Calculated properties

At the rVV10 level, UO2H2 in R-3m shows a volume per atom of 14.9 Å³ per atom.

At the PET-OMat-S (machine-learned potential) level, Ga5InB2As8 in R3m shows a ΔHf of -0.06 eV/atom.